Calculations on SnRa2 (Fm-3m) with PET-MAD-S 1.6 (machine-learned potential) yield a frequency of the lowest Γ-point optical mode (negative values denote imaginary frequencies) of 57.81 cm^-1.
With HSE, we obtain for the (010) surface of LaCrSe3 (Pnma) (7.9 Å film) a net spin moment of 0.6 μ_B/atom.
Calculations on the (110) face of Al5CuPtCo (P4mm) (6.0 Å film) with HSE yield a net spin moment of 0.2 μ_B/atom.
With GGA-PBEsol, we obtain for the (10-10) surface of MgCuP (P-62m) (21.7 Å film) a calculated band gap E_g of 0.0 eV.
Calculations on SrPdAgSi2 (I-4m2) with OFR2 yield a density of electronic states g(E) within roughly 0.2 eV on either side of the Fermi level of 0.430 states/eV per atom.
With HSE, we obtain for Ca_Na in AlNaFr2Cl6 (Fm-3m) (1 in 4) a ΔE_sub of 0.8 eV.
With HSE, we obtain for the (101) face of AlAu4Y5 (P4/mmm) (13.9 Å film) a vacuum work function of 3.5 eV.
Calculations on neutral V_O (4-fold site) in TiZnO3 (P-1) (30-atom cell) with AM05 yield a calculated largest energy gap near the Fermi level of 1.768 eV and a calculated gap between the highest occupied and lowest unoccupied levels of 1.768 eV. In experiments on undoped TiZnO3 (R-3), the band gap is 3.1 eV.